When the reaction H* + H* → H2(g) (recombinative desorption; both atoms leave one Si atom) with both atoms from the first of two neighbouring top atoms that aren't dimerised (SiH-H and GeH-H) on H-covered Si(001)-2×1 (2.36 nm² cell) is calculated with RPBE//r2SCAN+rVV10 (remark: r2SCAN+rVV10 missed its lab check on barriers), the reaction barrier is 1.89 eV and the reverse activation barrier measured from the adsorbed final state is 0.22 eV. When the etch step (*O)2SiF2 + H2O(g) + H2O(g) → (*O)SiF2(OH) + *OH + H2O(g) (H2O breaking the Si-O back bond, with a second H2O as the proton's relay; once the site has reacted with 1 HF) on α-cristobalite SiO2(101) at a single-silanol coverage of 4.9 groups/nm² (simulation cell of 1.63 nm²) is calculated with HSE06-D3(BJ)//r2SCAN+rVV10 with a ωB97M-V cluster correction (remark: r2SCAN+rVV10 missed its lab check on barriers; a higher saddle may lie on the way; the saddle covers only a later part of the step; the saddle covers only part of the step), the activation energy from the adsorbed state is 1.03 eV, the transition-state energy relative to the separated reactants is -0.32 eV, the E(TS) − E(adsorbed products) is 0.42 eV and the overall energy barrier (largest increase from any state to a subsequent one, including desorption) is 1.17 eV.